{"compound": "yttrium carbide Y₃C", "space_group": "P-3m1", "system": "(01-13) surface", "method": "r2SCAN+D4", "surface energy [J/m2]": 1.09}
{"compound": "Zn2Mn2Nb2O9", "space_group": "P-3c1", "system": "(0001) surface", "method": "r²SCAN", "surface energy [J/m2]": 1.02}
{"compound": "intermetallic LaZn₁₁", "space_group": "I4₁/amd", "system": "(210) surface", "method": "r²SCAN", "surface energy [J/m2]": 1.13}
{"compound": "Ti2MoGe2", "space_group": "P4/mbm", "system": "(211) surface", "method": "r²SCAN", "surface energy [J/m2]": 1.76}
{"compound": "SnSe2", "space_group": "I4/mcm", "system": "(111) surface", "method": "r2SCAN+rVV10", "surface energy [J/m2]": 0.33}
{"compound": "SiAs₄Te₈", "space_group": "F-43m", "system": "(100) surface", "method": "r2SCAN+rVV10", "surface energy [J/m2]": 0.25}
{"compound": "ZnInAlTe4", "space_group": "I-4", "system": "(110) surface", "method": "r2SCAN+rVV10", "remark": "may be polar", "surface energy [J/m2]": 0.57}
{"compound": "ZrSb", "space_group": "P63/mmc", "system": "(10-10) surface", "method": "r²SCAN", "surface energy [J/m2]": 0.95}